amorphous InGaZnO4 cooled from the melt at 270 K/ps, O atom (bonded to 1 Ga and 3 Zn; 3.89 Å from the defect) at an O vacancy holding two H (charge +2; as one H on metal and a hydroxyl; the missing O was bonded to 2 In and 2 Ga; nearest metals Ga at 1.8 Å, In at 2.0 Å, Ga at 2.4 Å, In at 2.6 Å and In at 3.7 Å) by HSE06 on r²SCAN geometries (remark: such values missed their lab check; a learned potential made the glass) → NQCC C_Q for ¹⁷O 2.72 MHz